Computed values

According to RPBE, GB diffusion of Zn in the Σ5 (210)[001] symmetric tilt GB of fcc Ir (remark: the same calculation in r2SCAN missed its lab check) has an energy of Zn in the substitutional position above its ground-state configuration there of 0.00 eV, an energy of the Zn–vacancy complex on Ir sites above the most stable Zn configuration there of 0.95 eV and an excess energy of interstitial or interstitialcy Zn over the most favorable Zn state there of 0.92 eV.
At the DFT-PBEsol level, Zn diffusion along the Σ3(111)[1-10] symmetric tilt GB in fcc Cu (remark: the same calculation in r2SCAN missed its lab check) shows an energy of Zn in the substitutional position above its ground-state configuration there of 0.00 eV and an energy of the Zn–vacancy complex on Cu sites above the most stable Zn configuration there of 1.19 eV.
At the RPBE level, in-plane diffusion of Zn in the Σ3 (111)/[1-10] symmetric tilt GB of BCC Mo (remark: the same calculation in r2SCAN missed its lab check) shows an energy of Zn in the substitutional position above its ground-state configuration there of 0.00 eV, an energy of the Zn–vacancy complex on Mo sites above the most stable Zn configuration there of 0.61 eV and an excess energy of interstitial or interstitialcy Zn over the most favorable Zn state there of 0.32 eV.